ordered GaTe$_{0.5}$Se$_{0.25}$S$_{0.25}$, two-dimensional (2D) nanosheet, -2% uniaxial strain along a shortest lattice vector by HSE06@PBE -> calculated smallest direct gap 2.176 eV
InSbSe$_{2}$Te (R3m), -1% biaxial strain in the (0001) plane by HSE06@PBE (remark: doubtful: the step to a band edge, which was taken from another method's bands, may not hold here) -> calculated smallest direct gap 0.468 eV
famatinite Ga$_{0.75}$Al$_{0.25}$As, +1% uniaxial strain along [100] by HSE06@PBE -> calculated smallest direct gap 1.431 eV [measured: Ga0.75Al0.25As (alloy, F-43m): band gap = 1.81 eV (film, 300 K, direct, reflectivity)]
BaAlSiH (P3m1) by PBEsol -> calculated smallest direct gap 1.187 eV
ordered In$_{0.5}$Ga$_{0.5}$AlO$_{3}$ (R3) by PBE+D3(BJ) -> calculated smallest direct gap 3.032 eV
ordered BaZr$_{0.5}$Hf$_{0.5}$O$_{3}$ (P4/mmm) by HSEsol -> calculated smallest direct gap 4.938 eV
ordered HgSe$_{0.75}$S$_{0.25}$ (P$\bar{4}$3m), on the lattice of Cd4Se3S by PBEsol0 -> calculated smallest direct gap 0.556 eV
La$_{4}$N$_{2}$O$_{3}$ (Pnnm) by HSE06@PBE -> calculated smallest direct gap 3.499 eV
HfZr2S6 (P-3m1), +1.5% shear strain between [1-100] and [11-20] by HSE06@PBE -> calculated smallest direct gap 2.615 eV
titanium orthosilicate (Cmmm), -0.8% biaxial strain in the (001) plane by HSE06 -> calculated smallest direct gap 2.653 eV
Na2CuCl3 (P-3m1), at 12 GPa by HSE06+D3(BJ) -> calculated smallest direct gap 4.615 eV
ordered ZnS$_{0.5}$Se$_{0.5}$ (P$\bar{4}$m2), -2.4% biaxial strain in the (001) plane, other dimensions held by PW91+SOC -> calculated smallest direct gap 1.705 eV
ordered In$_{0.75}$Ga$_{0.25}$Se$_{0.5}$S$_{0.5}$ (P3m1), at 6 GPa by GW (G₀W₀@PBE) -> calculated smallest direct gap 1.575 eV
3R-tungsten disulphide (R3m) by HSE06@PBE -> calculated smallest direct gap 2.459 eV [measured: smallest direct gap = 2.06 eV (3R, 77 K, A exciton transition energy, exciton binding not added)]
Na$_{3}$AgH$_{4}$O$_{4}$ (Cm), -2.25% uniaxial strain along [010] by HSE06@PBE -> calculated smallest direct gap 2.963 eV
SiGe (R-3m) by GW (G₀W₀@PBE) -> calculated smallest direct gap 1.218 eV
GeSnO3 (Amm2) by HSEsol -> calculated smallest direct gap 3.459 eV
TaVO$_{5}$ (Pm) by HSE06+D3(BJ) -> calculated smallest direct gap 2.631 eV
Bi$_{2}$Sb$_{4}$Se$_{6}$Te$_{3}$, two-dimensional (2D) nanosheet by PBE0@PBE -> calculated smallest direct gap 2.001 eV
MgCdS2 (R3m), +3% biaxial strain in the (10-10) plane by HSE06@PBE -> calculated smallest direct gap 2.625 eV
stannic oxide (P4$_{2}$/nmc) by GW (G₀W₀@PBE) -> calculated smallest direct gap 1.962 eV [measured: SnO2 (P42/mnm): band gap = 3.6 eV (n-type)]
Sc2ZnSnO6 (P-6m2), at 8 GPa by GW (G₀W₀@PBE) -> calculated smallest direct gap 2.114 eV
ThCN (C2/m), +2% biaxial strain in the (100) plane by HSE06 -> calculated smallest direct gap 3.170 eV
rutile titania, -0.75% biaxial strain in the (001) plane by PBE0 -> calculated smallest direct gap 4.019 eV [measured: unstrained TiO2 (rutile, P42/mnm): smallest direct gap = 3.2 eV]